First-principles data

[r2SCAN meta-GGA] NiBiON (space group P4/nmm) (remark: has imaginary modes): most negative phonon frequency = -17 1/cm, max. phonon frequency = 552 1/cm
[HSE06 + SOC] LaAg3Se3 (space group R-3), holes: thermopower at 900 K for a doping level of 1e+18 cm⁻³ = 672 μV/K, thermopower at 900 K for a doping level of 1e+19 cm⁻³ = 475 μV/K, thermopower at 900 K for a doping level of 1e+20 cm⁻³ = 291 μV/K, thermopower at 900 K for a doping level of 1e+21 cm⁻³ = 132 μV/K
[r2SCAN meta-GGA] MoW (space group Fd-3m): average linear coefficient of thermal expansion (CTE) at 1000 K = 4.9 10⁻⁶/K, average linear coefficient of thermal expansion (CTE) at 1300 K = 4.9 10⁻⁶/K
[r2SCAN + SOC] BaCu2O2 (space group I41/amd): number density of carriers of each sign without doping at 900 K = 8e+15 cm⁻³
[r2SCAN meta-GGA] calcium metagermanate perovskite (space group Pnma), at 300 K: frequency at which the normalised accumulated lattice thermal conductivity reaches 50% = 95 1/cm, frequency at which the normalised accumulated lattice thermal conductivity reaches 90% = 288 1/cm
[r2SCAN meta-GGA] V6C5 (space group P3112): V-projected mean phonon frequency = 300 1/cm, C-projected mean phonon frequency = 641 1/cm
[r2SCAN+U] alpha-VO4Te, at 300 K: frequency at which the normalised accumulated lattice thermal conductivity reaches 50% = 55 1/cm, frequency at which the normalised accumulated lattice thermal conductivity reaches 90% = 178 1/cm
[HSE06 + SOC] AgH3C5O3S (space group P-1), CB electrons (remark: The electrons are so heavy that they may hop rather than move in bands, which the calculation assumes): thermopower at 600 K for a doping level of 1e+18 cm⁻³ = -726 μV/K, thermopower at 600 K for a doping level of 1e+19 cm⁻³ = -527 μV/K, thermopower at 600 K for a doping level of 1e+20 cm⁻³ = -328 μV/K, thermopower at 600 K for a doping level of 1e+21 cm⁻³ = -122 μV/K
[HSE06 hybrid DFT] Ce2SeF4 (space group R-3m): electronic contribution to the dielectric constant = 4.05, optical index n = 2.01, Δn = 0.085, normal-incidence reflectivity from ε_∞ = 0.113, clamped-ion polarisability = 13.8 Å³ per formula unit
[r2SCAN + SOC] Na2SnGe2O8H2 (space group P-1), hole carriers (remark: The holes are so heavy that they may hop rather than move in bands, which the calculation assumes): (PF/τ)_max (300 K) = 4.0 ×10¹⁰ W/(m K² s), (PF/τ)_max (600 K) = 3.7 ×10¹⁰ W/(m K² s), (PF/τ)_max (900 K) = 4.8 ×10¹⁰ W/(m K² s)
[r2SCAN+rVV10] VRbSe2 (space group Fddd): rms displacement u_rms of Se along [100] at T = 298 K = 0.131 Å, rms displacement of Se along the b axis at 298 K = 0.159 Å, square root of the c-axis mean-square displacement (MSD) of Se at 298 K = 0.152 Å
[r2SCAN meta-GGA] Be2GeSiP4 (space group I-4), at 600 K: third-order anharmonic force in classically sampled thermal configurations as a percent of the harmonic force = 20, percent of heat-carrying phonon scattering due to four-phonon processes = 10, percent of lattice heat conduction due to interband phonon tunneling = 0.00
[r2SCAN meta-GGA] RuTmSi (space group Pnma): pressure coefficient of the highest-frequency mode = 3.7 cm-1/GPa, Grüneisen parameter of the highest-frequency mode = 1.52, lowest mode Grüneisen constant from 50 cm-1 upwards = 1.2, bulk modulus = 148 GPa
[r2SCAN + SOC] Ta2La2CaN6 (space group I4/mmm), hole carriers (remark: The undoped crystal's own electrons and holes change the coefficient by 10 μV/K or more up to 10¹⁸ per cm³ at 300 K, up to 10¹⁹ at 600 K and up to 10²⁰ at 900 K, and the second set's often at heavier doping and lower temperature too. Those values, of which some even have their sign reversed, hang on the gap, and on giving electrons and holes the same relaxation time. r2SCAN usually makes a gap too narrow. HSE06 gives these bands a gap of 0.78 eV): thermopower at 300 K for a doping level of 1e+18 cm⁻³ = 477 μV/K, thermopower at 300 K for a doping level of 1e+19 cm⁻³ = 324 μV/K, thermopower at 300 K for a doping level of 1e+20 cm⁻³ = 129 μV/K, thermopower at 300 K for a doping level of 1e+21 cm⁻³ = 36 μV/K
[r2SCAN meta-GGA] Ga3Y2Si (space group Pmm2): ħω_p,a = 3.7 eV, b-axis plasma energy = 4.5 eV, Drude plasma energy ħω_p in the c direction = 4.1 eV
[r2SCAN+rVV10] RuBaCl6 (space group C2/c), at 300 K: intragranular κ_lat along the a axis (grain size 100 nm) = 0.93 W/mK, lattice contribution to the thermal conductivity along b within one grain of size 100 nm = 0.62 W/mK, phonon thermal conductivity in the c direction inside one 100 nm grain = 0.72 W/mK
[r2SCAN meta-GGA] MgLaSi2 (space group I41/amd): ρ_a(300 K) = 23 μΩ cm, resistivity ρ_c at T = 300 K = 56 μΩ cm
[r2SCAN meta-GGA] BaTeO4 (space group P21/c), at 300 K: median group speed of heat-carrying modes in the direction of poorest heat conduction = 1.2 km/s, median τ_ph (heat carriers, lowest-κ direction) = 8.4 ps
[r2SCAN and HSE06] CuLa3O6 (space group Cmc21): low-frequency dielectric constant = 18
[r2SCAN+rVV10] BiMo2O10 (space group P21/m): heat of formation = -1.5 eV per atom
[r2SCAN + SOC] CrB-type strontium monosilicide (space group Cmcm), CB electrons (remark: The undoped crystal's own electrons and holes change the coefficient by 10 μV/K or more up to 10²¹ per cm³ at 300 K, up to 10²¹ at 600 K and up to 10²¹ at 900 K, and the second set's often at heavier doping and lower temperature too. Those values, of which some even have their sign reversed, hang on the overlap, and on giving electrons and holes the same relaxation time. r2SCAN can close a real gap): thermopower at 600 K for a doping level of 1e+18 cm⁻³ = -2 μV/K, thermopower at 600 K for a doping level of 1e+19 cm⁻³ = -2 μV/K, thermopower at 600 K for a doping level of 1e+20 cm⁻³ = -2 μV/K, thermopower at 600 K for a doping level of 1e+21 cm⁻³ = -10 μV/K
[r2SCAN meta-GGA] Al9Ir2 (space group P21/c): max. phonon frequency = 466 1/cm, centroid of the phonon DOS = 232 1/cm, Debye temperature Θ_D based on the mean phonon frequency ⟨ω⟩ = 445 K, largest gap in the vibrational density of states (VDOS) = 20 1/cm, E_ZPE = 43.2 meV per atom, c_V(298 K) = 0.389 J g⁻¹ K⁻¹
[r2SCAN+rVV10 and r2SCAN] In4As3P (space group P-43m) (remark: signs depend on the cell's orientation): piezoelectric constant d14 = 1.4 pC/N
[r2SCAN + SOC] BaCa2As2O8 (space group R-3), CB electrons: thermopower at 300 K for a doping level of 1e+18 cm⁻³ = -392 μV/K, thermopower at 300 K for a doping level of 1e+19 cm⁻³ = -203 μV/K, thermopower at 300 K for a doping level of 1e+20 cm⁻³ = -63 μV/K